First-principles data

Pbca-phase ZrO2:Sr (Sr on 3.12% of cation sites) with compensating vacancies on 1.56% and further uncompensated vacancies on 3.12% of O sites, fully relaxed, single Zr31SrO61 SQS
functional: r2SCAN+rVV10
mean Bader charge of Sr: 1.54 e
mean Bader charge of Zr: 2.61 e
mean Bader charge of O: -1.35 e